[r²SCAN ΔSCF on r²SCAN+rVV10 geometries] β-Si3N4(0001) surface with 6.0 NH2 and 6.0 NH groups per nm², surface N atom (bonded to 2 H and Si, and to Ti of the adsorbate; level with the adsorbate-free surface's top heavy atom) beside intact adsorbed TiF4, coverage 0.67 × 10¹⁴ cm⁻² (remark: its lab check passed, but had no case like this): N 1s binding energy (referenced to the vacuum level of the adsorbate-free surface, calibrated to one measured line) = 403.22 eV, EB(N 1s) − EB(substrate N 1s) = 2.80 eV, initial-state part of BE(N 1s) − BE(substrate N 1s) = 2.11 eV, final-state term of ΔEB(N 1s) relative to the substrate peak = 0.69 eV
[HSE06 ΔSCF on r²SCAN+rVV10 geometries] dried amorphous SiO2, with strained, exposed Si and 1.4 free OH per nm², N atom (in C9H17N2Zr; bonded to 2 C and Zr; N-C 1.44 to 1.45 Å, N-Zr 2.05 Å) of reacted ZrCp(NMe2)3 (split into C9H17N2Zr (on O) and C2H6N (on Si)), coverage 0.69 per nm² (remark: its lab check passed, but had no case like this; one small patch, and a learned potential made the glass; the surface is metastable, as it has a lower form; other products may be lower): N 1s binding energy (referenced to the vacuum level of the adsorbate-free surface, calibrated to one measured line) = 402.91 eV